* heavily Sn-doped AlN (P6₃mc) at a doping level of 6.7×10²⁰ cm⁻³ (1.39% of Al replaced), periodic array of neutral dopants, at the undoped r2SCAN lattice, no spin-orbit coupling: TASK on r2SCAN geometries (remark: not checked against measurements) mean energy of the minority-spin Sn p level in the conduction band (above the valence band edge) 6.58 eV, bottom of the minority-spin Sn p level in the conduction band (above the valence band edge) 6.42 eV, top of the minority-spin Sn p level in the conduction band (above the valence band edge) 6.65 eV, filling of the minority-spin Sn p level in the conduction band 0.0 %, share on Sn of the minority-spin Sn p level in the conduction band 30 %